First-principles data

Mn<sub>3</sub>Fe (P4/mmm, no. 123) by r²SCAN -> net magnetic moment μ 1.2 Bohr magnetons per atom
Zr<sub>6</sub>NiGa<sub>2</sub> (P-62m, no. 189) by r²SCAN -> net magnetic moment μ 0.1 Bohr magnetons per atom
SmAu₂Si₂ (I4/mmm) by r²SCAN (remark: 4f moments left out) -> net magnetic moment μ 0.0 Bohr magnetons per atom
LiY2Si2 (P4/mbm) by r²SCAN -> net magnetic moment μ 0.1 Bohr magnetons per atom
La5RhIn2 (I4/mcm) by r2SCAN+rVV10 -> net magnetic moment μ 0.2 Bohr magnetons per atom
Ba<sub>2</sub>CrO<sub>5</sub> (C2/m, no. 12) by r2SCAN0 -> net magnetic moment μ 0.0 Bohr magnetons per atom
Sc<sub>8</sub>N<sub>5</sub> (R-3m, no. 166) by r²SCAN -> net magnetic moment μ 0.0 Bohr magnetons per atom
AgBi<sub>3</sub>S<sub>5</sub> (C2/m, no. 12) by r2SCAN+rVV10 -> net magnetic moment μ 0.0 Bohr magnetons per atom
Zr<sub>5</sub>C<sub>3</sub>N<sub>2</sub> (R-3m, no. 166) by r²SCAN -> net magnetic moment μ 0.0 Bohr magnetons per atom
Mg<sub>2</sub>Ni<sub>3</sub>Sn<sub>2</sub> (R3m, no. 160) by r2SCAN+rVV10 -> net magnetic moment μ 0.0 Bohr magnetons per atom
La2ZnBi4 (P-4m2) by r²SCAN -> net magnetic moment μ 0.0 Bohr magnetons per atom
Tl<sub>2</sub>BaSnTe<sub>4</sub> (I-42m, no. 121) by r²SCAN -> net magnetic moment μ 0.0 Bohr magnetons per atom
HoPO4 (I41/amd) by r2SCAN+rVV10 (remark: 4f moments left out) -> net magnetic moment μ 0.0 Bohr magnetons per atom
K<sub>2</sub>AsS<sub>3</sub> (C2/m, no. 12) by r2SCAN+rVV10 -> net magnetic moment μ 0.0 Bohr magnetons per atom
Ra3ZnO4 (R-3c) by r²SCAN -> net magnetic moment μ 0.0 Bohr magnetons per atom
TiCoGa5 (P4/mmm) by r²SCAN -> net magnetic moment μ 0.0 Bohr magnetons per atom
MoCr7 (R-3m) by r²SCAN -> net magnetic moment μ 0.0 Bohr magnetons per atom
Na2[B(OH)4]Cl (P4/nmm) by r²SCAN -> net magnetic moment μ 0.0 Bohr magnetons per atom
Pt<sub>5</sub>HgP (P4/mmm, no. 123) by GGA-PBEsol -> net magnetic moment μ 0.0 Bohr magnetons per atom
CsTl4Sb2 (Cmmm) by r2SCAN+rVV10 -> net magnetic moment μ 0.0 Bohr magnetons per atom
Cu<sub>2</sub>MgSiSe<sub>2</sub>S<sub>2</sub> (Pmn2<sub>1</sub>, no. 31) by r2SCAN+rVV10 -> net magnetic moment μ 0.0 Bohr magnetons per atom
Ti<sub>3</sub>Nb (Fm-3m, no. 225) by r²SCAN -> net magnetic moment μ 0.0 Bohr magnetons per atom
Sm<sub>9</sub>Ga<sub>4</sub> (I4/m, no. 87) by r²SCAN (remark: 4f moments left out) -> net magnetic moment μ 0.0 Bohr magnetons per atom
K<sub>3</sub>BAs<sub>2</sub> (C2/c, no. 15) by r²SCAN -> net magnetic moment μ 0.0 Bohr magnetons per atom